Calculated properties

orthorhombic BaGeO3 (P212121) | HSE06 hybrid DFT | E_form -2.36 eV/atom
orthorhombic Mo3WN2 (Pmm2) | HSE06 hybrid DFT | E_form -0.25 eV/atom
tetragonal PtAu (P4/mmm), 3/3 SL | r2SCAN meta-GGA | c-axis resistivity scaling figure of merit (ρ0λ) 11.93 10⁻¹⁶ Ω m²
monoclinic Ca2SnGeSe4 (P2/m) | evGW0@r2SCAN | calculated energy gap 1.68 eV
trigonal PtCuAl (P-3m1) | r2SCAN+SOC | E_form -0.65 eV/atom
monoclinic SrN (C2/m) | r2SCAN meta-GGA | E_form -0.65 eV/atom
orthorhombic Cu2ZnSnS2Te2 (Fmm2) | DFT (PBEsol) (remark: without LO-TO splitting) | ω_max(Γ) 281 cm^-1
hexagonal CoCrN2 (P63mc) | r2SCAN meta-GGA | ρ_calc 6.875 g cm⁻³ | average nearest-neighbor distance ⟨dNN⟩ 1.884 Å | length of lattice vector a 2.672 Å | lattice parameter c 10.86 Å | ⟨dNN⟩ (Cr site, 6-fold coordination) 1.954 Å
monoclinic Au2CdSiSe3Te (Cm) | CAM-B3LYP | calculated smallest direct gap 3.115 eV
monoclinic Ca2PbI6 (C2/m) | DFT-LDA | E_form -1.65 eV/atom
monoclinic GeSiCSn (Cc), under an applied pressure of 10 GPa | DFT (PBEsol) | average volume per atom 16.4 Å³/atom
rhombohedral AgVO3 (R-3) | PBEsol+DMFT | calculated energy gap 1.07 eV